Computed values

HISS run on HgZn2S2Se (R3m), (11-20) surface, 3.9 Å film finished: calculated Eg = 3.6 eV
MS0 run on Y2Se3 (R-3c), (10-11) surface, 5.9 Å film finished: calculated Eg = 1.9 eV
hybrid DFT (HSE06) run on Al₂AsBi(110) surface (No. 122), 8.5 Å thick film finished: calculated Eg = 1.3 eV
PBEsol+U+SOC run on PrCd2 (P6/mmm) finished: calculated Eg = 0.0 eV
hybrid DFT (HSE06) run on Ru4IrNiAl4 (P4mm), (110) surface, 8.3 Å film finished: calculated Eg = 0.0 eV
DD-RSH-CAM run on wurtzite beryllium selenide finished: calculated Eg = 4.5 eV [lab value: BeSe (adamantine, F-43m): band gap = 4.3 eV (300 K)]
HSEsol run on Cu₄AuY₅ (No. 123) finished: calculated Eg = 0.0 eV
PBEsol+DMFT run on σ-nickel pyrophosphate(010) surface, 4.9 Å thick film (remark: not the ground state) finished: calculated Eg = 5.9 eV
DFT (PBEsol) run on Bi2Sb2Te3 (R-3m), (11-20) surface, 4.4 Å film finished: calculated Eg = 0.0 eV
DFT (PBEsol) run on CrLa₃O (No. 221) finished: calculated Eg = 0.0 eV
HISS+SOC run on Ni2InSn2, (100) film, about 9 Å thick ({100} on the underlying tetragonal axes) finished: calculated Eg = 0.0 eV
B1WC run on ordered ZnAs₁.₇₅P₀.₂₅ (No. 1) finished: calculated Eg = 1.9 eV
vdW-DF2 run on PdTa₈ (No. 139) finished: calculated Eg = 0.0 eV
hybrid DFT (HSE06) run on WTa₄ (No. 87) finished: calculated Eg = 0.0 eV
hybrid DFT (HSE06) run on Ru₃Nb(0001) surface (No. 194), 6.5 Å thick film finished: calculated Eg = 0.0 eV [lab value: bulk Ru3Nb (phase not stated): band gap = 0 eV (a metal, no gap)]
hybrid DFT (HSE06) run on Bi₂Mg₂Sr(110) surface (No. 12), 9.0 Å thick film finished: calculated Eg = 1.2 eV